Simulation summary

With hybrid DFT (HSE06), we obtain for Ca6Cd2N [Fm-3m] (+1% biaxial strain in the (111) plane, other dimensions held) a calculated band gap of 0.00 eV.
Calculations on CrBiTe2 [R-3m] with hybrid DFT (HSE06) yield a calculated band gap of 0.00 eV.
With M06-SX, we obtain for Pb2CoNbO6 [Fm-3m] (remark: doubtful: the cells may be in different spin or electronic states, so their differences needn't come from the stated change) a calculated band gap of 3.35 eV.
With LAK, we obtain for Ba2CdSe3 [Pnma] a calculated band gap of 2.51 eV.
Calculations on Cs2LiAlH6 [Fm-3m] (on the lattice of Rb2LiAlH6) with DSH yield a calculated band gap of 4.43 eV.
Calculations on Sn3Pb3Se5Te [P3m1] with MS0 (remark: doubtful: the gap is so narrow that the bands may be crossed or inverted) yield a calculated band gap of 0.10 eV.
With hybrid DFT (HSE06), we obtain for Sc2InS [R-3m] (+1.5% uniaxial strain along [1-100]) a calculated band gap of 0.00 eV.
Calculations on Sr2Ni2As2N [C2/m] (+2% uniaxial strain along [001]) with HISS yield a calculated band gap of 0.00 eV.
With DFT (PBEsol), we obtain for Mg4HgSe5 [R-3m] a calculated band gap of 0.20 eV.
Calculations on YMgAl4 [F-43m] (on the lattice of CaMgAl4) with HSE12s yield a calculated band gap of 0.00 eV.
With PBEsol+SOC, we obtain for CrNiAl2 [P4/mmm] a calculated band gap of 0.00 eV.
With hybrid DFT (HSE06), we obtain for Mn2IrRu2PtAl2 [P-4m2] a calculated band gap of 0.00 eV.
Calculations on WTe3 [Cmcm] (on the lattice of NbTe3) with hybrid DFT (HSE06) yield a calculated band gap of 0.00 eV.
With DFT (PBEsol), we obtain for Ta2MoWCo8 [P-4m2] a calculated band gap of 0.00 eV.
With hybrid DFT (HSE06), we obtain for Sb4GaP3As2 [Cm] (on the lattice of In4GaP3As2) a calculated band gap of 0.00 eV.
With hybrid DFT (HSE06), we obtain for In3Ga4BP8 [P3m1] a calculated band gap of 0.42 eV.
Calculations on BaEr2CuO5 [Immm] with DFT (PBEsol) yield a calculated band gap of 0.00 eV.
Calculations on Hf4Ni4TlInSb2 [I-4] (on the lattice of Hf4Pt4TlInSb2) with hybrid DFT (HSE06) yield a calculated band gap of 0.32 eV.
With hybrid DFT (HSE06), we obtain for Ba2HfMoO6 [Fm-3m] a calculated band gap of 0.00 eV.
Calculations on Bi2O2Te [I4/mmm] (+1% uniaxial strain along [110], other dimensions held) with MN12-SX yield a calculated band gap of 0.48 eV.
With vdW-DF2, we obtain for CsRbK2Ca4Bi4 [I4mm] (on the lattice of CsRbK2Ca4Sb4) a calculated band gap of 1.01 eV.
Calculations on RuB [P-6m2] (+0.8% uniaxial strain along [11-20]) with hybrid DFT (HSE06) yield a calculated band gap of 0.00 eV.
Calculations on YPdSi [P63/mmc] with hybrid DFT (HSE06) yield a calculated band gap of 0.00 eV.
Calculations on CoPtPdNi5 [P4/mmm] (-1% uniaxial strain along [110]) with DFT (r2SCAN) yield a calculated band gap of 0.00 eV.